Computed values

Task: estimate the rev-vdW-DF2//r²SCAN+rVV10 result for the reaction 1/2 H2(g) → H(surface) on clean (2×2) adatom-reconstructed Si(111) surface, with rest atoms, after uptake of 11.7 H atoms/nm² (in-plane supercell area: 1.53 nm2) (remark: r2SCAN+rVV10 missed its lab check on metals; a rebuilt layer, which a real surface needn't reach).
Answer: mean reaction energy (from zero up to this coverage) -0.64 eV and mean reaction energy (from 10.4 per nm² up to this coverage) -0.13 eV